{"formula": "orthorhombic ordered Ge0.5Si2.5C", "sg": "Amm2", "case": "pressurized to 1.5 GPa", "xc": "r2SCAN", "longest Si–neighbour distance in the first coordination sphere [Å]": 2.286, "relative change in volume ΔV/V0 [%]": -1.127}
{"formula": "orthorhombic Si7C", "sg": "Amm2", "case": "-1% (010) biaxial strain", "xc": "PBEsol", "longest Si–neighbour distance in the first coordination sphere [Å]": 2.378, "perpendicular strain ε⊥ along the (010) normal [%]": 0.610}